Calculated properties

* LuCoGe₂ (lutetium cobalt germanide) in Cmcm, #63, r2SCAN structure, axes a < c < b: r2SCAN G/A (ballistic) across (001) 0.728 ×10¹⁵ S/m², G/A (ballistic) across (100) 0.611 ×10¹⁵ S/m², G/A (ballistic) across (010) 0.302 ×10¹⁵ S/m², G/A (ballistic) across (110) 0.600 ×10¹⁵ S/m², G/A (ballistic) across (101) 0.685 ×10¹⁵ S/m², G/A (ballistic) across (011) 0.713 ×10¹⁵ S/m²
* gas-phase dissociative ionization e⁻ + MoCl3(NCMe) → MoCl3⁺ + MeCN + 2 e⁻, NCMe: acetonitrile: ωB97M-V//ωB97X-D3(BJ) (remark: not checked against measurements) thermochemical threshold at 0 K 9.87 eV
* β-N₄Si₃, C substitutional on N, on the N site with 3 Si neighbours at a mean 1.74 Å, net spin 1 μB at charge 0 and 0 μB at charge -1, in a metastable form at charge 0: r2SCAN (remark: from an extrapolated curve; such barriers missed their lab check, and real ones can be far lower) classical hole trapping barrier from configuration-coordinate potential energy curves, defect charge -1 before capture 0.20 eV
* Sn-substituted perovskite CaTiO₃ (7 Sn on Ti sites per 8 formula units), one quasi-random cell, stress-free, space group P-1: r2SCAN+rVV10 (remark: not checked against measurements) maximum O displacement from the ideal position 0.64 Å
* otherwise H-covered Si(001)-2×1, reaction SiH2Cl* → SiH* + HCl(g) (elimination from an adsorbed fragment; the group's Cl leaves with one of its own H atoms) at the two atoms of one dimer (Ge-SiH2Cl and Ge-H), 2.36 nm² cell: RPBE//r2SCAN+rVV10 (remark: not checked against measurements) E_rxn to fully separated products 2.48 eV, ΔE_rxn (adsorbed products, before desorption) 2.59 eV, energy needed to release the adsorbed product into the gas phase -0.11 eV
* gaseous Ta(OEt)2, name: diethoxotantalum: PBE0-D3(BJ)//ωB97X-D3(BJ) (remark: not checked against measurements; a ground state's spin is unsure) ionisation energy (vertical) 6.48 eV, adiabatic ionization potential 6.30 eV, vertical electron affinity EA_v 0.32 eV, adiabatic electron affinity 0.41 eV, vertical photodetachment energy of the anion 0.44 eV
* one Fe atom on a free-standing octahedral (1T) SnS₂ monolayer missing one S atom from the upper face and a nearest S atom from the lower face, where it lands, in a periodic sheet of 46 atoms: r2SCAN+rVV10 energy of the highest occupied state referenced to the atom-side vacuum level -6.05 eV, LUMO energy relative to the vacuum level on the atom's side -5.16 eV
* amorphous oxide with a metal composition of In:Ga:Zn = 4:2:3, Zn atom (bonded to 3 O; to 4 O without the defect; 3.77 Å from the defect) at an O vacancy holding one H (charge -1; as H on metal; the missing O was bonded to 1 In, 1 Ga and 1 Zn; nearest metals Zn at 1.8 Å, In at 1.8 Å, In at 2.8 Å, In at 2.9 Å and Ga at 3.1 Å): HSE06 on r2SCAN geometries (remark: such values missed their lab check; a learned potential made the glass; metals trap two of the electrons, and in HSE06 such forms are almost never as stable as charge +1) QCC C_Q for Zn-67 47.9 MHz
* gas-phase ion-pair formation e⁻ + BiPh3 → BiPh2⁺ + Ph⁻ + e⁻: ωB97M-V//ωB97X-D3(BJ) (remark: not checked against measurements) thermochemical threshold at 0 K 8.31 eV
* MgCl₂(10-14) slab, reaction Mg* + 2 Cl* + HNMe2(g) → Mg vacancy + MgCl(NMe2)(g) + HCl(g) at a top Mg atom (originally bonded to 5 Cl), 1.56 nm² cell: rev-vdW-DF2//r2SCAN+rVV10 (remark: r2SCAN+rVV10 missed its lab check on which materials etch) overall reaction energy per atom removed 4.58 eV
* alpha-quartz SiO2 in P3221, Pb on Si's site, net spin 0 μB at charge 0 and 1 μB at charge -1: HSE06 (remark: such energies were too low in their lab check) vertical optical emission energy, conduction band to defect, charge 0 before capture 1.75 eV, optical ionization energy (vertical) for electron detrapping from charge -1 4.61 eV, Eem^vert (h⁺ capture, initial q = -1) 3.21 eV, vertical excitation energy from the VBM to the defect level, initial charge state 0 6.07 eV
* bare Si(100), with buckled dimers (p(2×2)), surface Si atom (bonded to 3 Si, and to O of the adsorbate; 0.4 Å below the adsorbate-free surface's top heavy atom) beside intact adsorbed acetic acid, coverage 0.85 per nm²: r2SCAN+rVV10 shortest Si–Si bond length 2.34 Å, maximum Si–Si bond length 2.35 Å, substrate–adsorbate bond distance d(Si–O) 1.70 Å
* gas-phase reaction Ge2H6 + HF → GeH3F + GeH4: CCSD(T)//PBE0-D3(BJ) (remark: not checked against measurements) ΔH(298 K) of reaction -16.9 kJ mol⁻¹
* gas-phase dissociative electron attachment e⁻ + ZnHEt → ZnH⁻ + C2H5: PBE0-D3(BJ)//ωB97X-D3(BJ) (remark: not checked against measurements) thermochemical threshold at 0 K 1.95 eV
* free-standing (001) slab of polar orthorhombic (Pca21) ZrO₂ with 8 cation layers, polar axis c, with 1 × (OH⁻ added on the positive face and H⁺ added on the negative face) per 27 Å² cell: r2SCAN+rVV10 (remark: not checked against measurements) E_surf (mean of both faces, relative to the crystal and free H2O at 0 K) 1.42 J/m^2, E − E_ref (ref.: bulk monoclinic P21/c with isolated H₂O at 0 K) 329.9 meV per cation, bulk energy of the parent phase with respect to monoclinic P21/c bulk 34.8 meV per cation
* P impurity at the fcc Rh Σ9 (221)[1-10] symmetric tilt GB, interstitial, 1.15 solute atoms per nm²: r2SCAN closest P-Rh approach 2.20 Å, Q_Bader of solute P 0.18 e, additional expansion perpendicular to the boundary plane vs. the clean boundary 0.12 Å